Q: What does PBEsol give for the (10-10) surface of HgBi2 (P-3m1) (15.6 Å film)?
A: The work function is 4.1 eV.

Q: What does LDA give for the (100) face of CrP (chromium(III) phosphide) (#109) (9.0 Å thick) (remark: doubtful)?
A: The work function is 4.6 eV.

Task: estimate the LDA result for the (100) surface of Ba2Sr6Ca (C2/m) (6.2 Å film).
Answer: work function 1.0 eV

Q: What does HSE06 give for the (100) surface of ScZr2Co (Pnma) (12.3 Å film)?
A: The work function is 3.5 eV.

Task: estimate the HSE06 result for the (010) face of Hf₂NbAl (#63) (9.9 Å thick).
Answer: work function 3.8 eV

Q: What does LDA give for the (0001) face of Pd₃Se₂ (#155) (13.0 Å thick)?
A: The work function is 5.5 eV.

Task: estimate the LDA result for the (110) face of TiRu₂Al (#123) (8.5 Å thick).
Answer: work function 4.9 eV

Q: What does PBEsol give for the (100) face of CaGa₄ (#139) (6.5 Å thick)?
A: The work function is 4.2 eV.

Task: estimate the PBEsol result for the (100) face of SrLaNiO₄ (#107) (7.6 Å thick) (remark: doubtful).
Answer: work function 3.8 eV

Task: estimate the PBEsol result for the (101) face of Nb₂Co₂In (#127) (7.0 Å thick).
Answer: work function 4.0 eV

Q: What does HSE06 give for the (100) face of CeRu₂P₂ (#139) (6.0 Å thick) (remark: doubtful: the cell's symmetry or starting geometry may have kept it from a lower structure)?
A: The work function is 4.2 eV.

Task: estimate the r2SCAN result for the (11-20) surface of Mg2LaAu4Zn (R-3m) (9.0 Å film).
Answer: work function 3.8 eV